First-principles data

Crystal, Symmetry, Method, Result, observed
Cs3Mg2PuCl9 (cesium magnesium plutonium chloride), P-3m1, r2SCAN+rVV10 shifted to the HSE06 gap, index of refraction at 589 nm for light polarized perpendicular to the c-axis 2.02; index of refraction along c at a wavelength of 589 nm 1.92, -
Mg3Si9B36C, R3m, HSE06, calculated min. direct gap 1.64 eV; calculated electronic band gap Eg with SOC included 1.64 eV, -
Mg15In, P-6m2, r²SCAN, single-crystal elastic constant C11 73.7 GPa; single-crystal elastic constant C12 27.6 GPa; single-crystal elastic constant C13 21.5 GPa; single-crystal elastic constant C33 79.7 GPa; single-crystal elastic constant C44 19.6 GPa, -
RaSr2O3 (radium strontium oxide), P-3m1, r2SCAN shifted to the HSE06 gap, photon energy hν at the 1 per micron onset of direct absorption 4.04 eV; calculated absorption onset relative to the band gap 0.04 eV; photon energy hν at the 10 per micron onset of direct absorption 5.00 eV; α_dir(589 nm) 0.00 per μm; theoretical maximum power conversion efficiency of a 0.5 μm thick solar cell from direct absorption 0.0 %, -
ordered Mg0.5Cd0.5S, R3m, r²SCAN, Cd 4d PDOS per atom integrated over occupied states 10; occupied Cd 4d band center relative to the valence band maximum -7.34 eV; S 3p PDOS per atom integrated over occupied states 5.4; occupied S 3p band center relative to the valence band maximum -1.83 eV, -
HfTaCo2Ir2Zn2, P-4m2, r²SCAN, calculated electronic band gap 0.00 eV, -
RbKCdF4 (rubidium potassium cadmium fluoride), I4mm, r²SCAN, valence-band hole effective mass within the ab plane 0.94 m0, -
V3Fe4Zn, R-3m, r²SCAN, "normalized volume derivative of the magnetic moment, (V/M)(dM/dV) 1.76; inverse volume compressibility 128 GPa", -
PdTiTeO6, P-31c, r²SCAN, E_hull 58 meV atom⁻¹; E_coh 4.72 eV atom⁻¹; volumetric mass density 5.93 g cm⁻³; formation energy with SOC -1.587 eV atom⁻¹, -
Nb-W-Ir compound NbW4Ir5, P4/mmm, r²SCAN, average net Bader charge per Nb atom 1.14 e; average net Bader charge per W atom 0.92 e; average net Bader charge per Ir atom -0.97 e, -
Y3In3PaSe8 (yttrium indium protactinium selenide), R-3m, r2SCAN+rVV10, Bader volume averaged over Y sites 15.3 Å³; Bader volume averaged over In sites 29.8 Å³; Bader volume averaged over Pa sites 21.2 Å³; Bader volume averaged over Se sites 35.9 Å³, -
Mg-Zr-Ag compound Mg2Zr2Ag, I4/mmm, r²SCAN, Vzz at the Mg nucleus -0.47 ×10²¹ V/m²; (Vxx − Vyy)/Vzz at the Mg site 0.00; size of the Mg NMR quadrupolar coupling CQ 2.28 MHz; highest-frequency Mg NQR line 0.685 MHz; Vzz at the Zr nucleus -0.49 ×10²¹ V/m²; (Vxx − Vyy)/Vzz at the Zr site 0.00, -
Zr-Co-Au compound Zr4CoAu, P4/mmm, r²SCAN, Bader volume averaged over Zr sites 18.6 Å³; Bader volume averaged over Co sites 19.8 Å³; Bader volume averaged over Au sites 25.2 Å³, -
KAgHfCl6 (potassium silver hafnium chloride), P-31c, HSE06, calculated electronic band gap 4.45 eV, -
Na2LiNiCl6 (sodium lithium nickel chloride), P1, r2SCAN+U, net magnetic moment μ 0.10 μB/atom, -
La-Au compound La2Au17, R-3m, r²SCAN, maximum ρλ over the transport axes 21.7 ×10⁻¹⁶ Ω m², -
CdZnSe2, P-4m2, r2SCAN+rVV10, electron effective mass for density of states calculations 0.11 m0; effective density of states in the conduction band at 300 K 9.4e+17 per cm³; energy difference between the first and second conduction bands 2.04 eV; effective mass of a hole (m*h) 0.62 m0; hole DOS mass mdh 1.3 m0; effective valence band density of states (300 K) 3.7e+19 per cm³, -
K2Sc2ZrTe6 (potassium scandium zirconium telluride), C2/m, r2SCAN+rVV10, K 3p PDOS per atom integrated over occupied states 6.0; occupied K 3p band center relative to the valence band maximum -14.44 eV; Sc 3d PDOS per atom integrated over occupied states 1.7; Zr 4d PDOS per atom integrated over occupied states 2.7; Te 5s PDOS per atom integrated over occupied states 1.8; occupied Te 5s band center relative to the valence band maximum -10.77 eV, -
Ba2ScHO3, I4mm, r2SCAN shifted to the HSE06 gap, index of refraction at 589 nm for light polarized perpendicular to the c-axis 2.00; index of refraction along c at a wavelength of 589 nm 2.03, -
Fe3Al2Si (iron aluminum silicide), P-3m1, r²SCAN, small-sphere absorption in water over the 400–700 nm range 18 μm²/μm³; small-sphere absorption in water over the 700–1350 nm range 7.0 μm²/μm³, -
C6H7Br4NTi, P21/c, r2SCAN+rVV10, heat of formation -0.41 eV atom⁻¹, -
Cs3Ag2PdBr9 (cesium silver palladium bromide), P-3m1, HSE06, calculated electronic band gap 0.00 eV, -
chalcopyrite silver aluminium sulfide, I-42d, r2SCAN + SOC, SOC-corrected r2SCAN band gap 2.49 eV, band gap 3.13 eV (chalcopyrite)
potassium metavanadate, P2_1/m, r2SCAN shifted to the HSE06 gap, refractive index for 589 nm light polarised at an angle of 15° to the a-axis 1.70; refractive index at 589 nm at 36° to the c axis 1.85; b-axis refractive index at 589 nm 1.92, "KVO3 (Pbcm): refractive index 1.901 (at 589 nm, greatest principal value)"